crystal, space group, method, result
Ba₄LaPd₃O₁₂, C2/m, r2SCAN meta-GGA, n(Ba 5p) per atom summed over filled states 5.9; centre of gravity of the occupied Ba 5p states with respect to the Fermi energy -11.09 eV; n(La 5d) per atom summed over filled states 1.4; centre of gravity of the occupied La 5d states with respect to the Fermi energy -2.57 eV; n(La 4f) per atom summed over filled states 0.3; centre of gravity of the occupied La 4f states with respect to the Fermi energy -1.45 eV
CoBiAs, P2₁/c, r2SCAN meta-GGA, interband imaginary permittivity ε″ at 3 eV 29; interband imaginary permittivity ε″ at 5 eV 9.4
Au₂Zn₂Sn, I4/mmm, r2SCAN meta-GGA, DOS at EF 0.28 per eV per atom
LiTl₂ScF₆, Fm3̄m, r2SCAN shifted to the HSE06 gap, "threshold energy for direct absorption of 10 per micrometer 5.65 eV; coefficient of direct absorption for 589 nm light 0.00 per μm; ideal solar cell efficiency η (thickness L = 0.5 μm, direct absorption) 0.0 %"
Cd₃Te₂S, P3m1, r2SCAN+rVV10 shifted to the HSE06 gap, refractive index at 589 nm (E ⊥ c) 2.72; index of refraction for c-polarized light (589 nm) 2.83
NbNiGa, P-6m2, r2SCAN meta-GGA, interband imaginary permittivity ε″ at 0.5 eV 50; interband imaginary permittivity ε″ at 0.75 eV 53; interband imaginary permittivity ε″ at 1 eV 40; interband imaginary permittivity ε″ at 1.25 eV 31; interband imaginary permittivity ε″ at 1.5 eV 26; interband imaginary permittivity ε″ at 2 eV 27
La₆PTe₅, C2/m, r2SCAN+rVV10, DOS at EF 0.54 per eV per atom
Cs₂KScSb₂, Ibam, r2SCAN+rVV10, principal EFG component Vzz at the Cs site 5.46 ×10²¹ V/m²; EFG asymmetry parameter η at the Cs site 0.91; unsigned quadrupole coupling constant (QCC) of Cs 0.453 MHz; highest ν_NQR(Cs) 0.088 MHz; principal EFG component Vzz at the K site -3.10 ×10²¹ V/m²; EFG asymmetry parameter η at the K site 0.30
Sc₃Mn₂Ga₆, Pnma, r2SCAN meta-GGA, elastic stiffness constant C44 61.5 GPa; elastic stiffness constant C55 54.1 GPa; elastic stiffness constant C66 65.4 GPa
LaPd₃B, P4mm, r2SCAN meta-GGA, avg. Bader vol. (La) 19.3 Å3; avg. Bader vol. (Pd) 18.3 Å3; avg. Bader vol. (B) 8.8 Å3
Hf₅Ga₃, P6₃/mcm, r2SCAN meta-GGA, hafnium 5d density of states at the Fermi energy per eV per hafnium atom 0.96; gallium 4s density of states at the Fermi energy per eV per gallium atom 0.006; gallium 4p density of states at the Fermi energy per eV per gallium atom 0.11
KInPuCl5, P-1, r2SCAN+U, n(K 3p) per atom summed over filled states 6.0; occupied K 3p band center relative to the valence band maximum -12.80 eV; n(In 5s) per atom summed over filled states 1.9; occupied In 5s band center relative to the valence band maximum -2.18 eV; n(In 5p) per atom summed over filled states 0.7; n(Pu 6d) per atom summed over filled states 1.8
CsMnSb, P4/nmm, r2SCAN+rVV10, elastic shear modulus 14.1 GPa; Young's modulus 35.0 GPa; Poisson's ratio 0.24; density 5.16 g/cm^3; bulk modulus (K) 22.2 GPa; elastic anisotropy (universal index) 1.0
C₁₇H₁₆AgClN₂, P1̄, r2SCAN+rVV10, principal EFG component Vzz at the Ag site -25.8 ×10²¹ V/m²; EFG asymmetry parameter η at the Ag site 0.30; principal EFG component Vzz at the Cl site 8.75 ×10²¹ V/m²; EFG asymmetry parameter η at the Cl site 0.27; unsigned quadrupole coupling constant (QCC) of Cl 17.3 MHz; highest ν_NQR(Cl) 8.74 MHz
LiBaInSb₂, I4̄m2, r2SCAN+rVV10 shifted to the HSE06 gap, "calculated absorption onset energy minus bandgap 0.22 eV; threshold energy for direct absorption of 10 per micrometer 1.63 eV; coefficient of direct absorption for 589 nm light 36 per μm; ideal solar cell efficiency η (thickness L = 0.5 μm, direct absorption) 10.8 %"
MgMnGe₂O₆, C2/c, HSE06 hybrid DFT, calculated VBM–CBM gap 3.1 eV